Computed values

compound  symmetry  functional  remark  result
rhombohedral Al3B2P3N2  R3m  BLYP  -  DOS near EF (about ±0.2 eV) 0.102 states/eV per atom
NbNiCo4  F-43m  r2SCAN meta-GGA  doubtful  wavenumber of the lowest-lying optical phonon at the Brillouin zone centre (negative if imaginary) 98.12 cm-1